compound & case & functional & d_avg of the bonds involved in the stretching mode [Å] & Cartesian interatomic force constant along the bond [eV/Å²] & hydrogen-to-oxygen distance in the hydrogen bond [Å] \\
\hline
OH-terminated α-cristobalite SiO₂(101) with 4.9 single Si-OH groups per nm² & band of the O-H stretch of hydrogen-bonded OH bonded to Si (2 modes per cell) at the reacting site before the step Hf-O-H* + SiCl4 → Hf-O-SiCl3* + HCl (earlier: HfCl4 binds at O-H and loses Cl as HCl, then H2O replaces the grafted group's Cl with OH, releasing HCl (three times)), lateral cell size 1.6 nm² & r2SCAN+rVV10 & 0.983 & 39.5 & 1.77 \\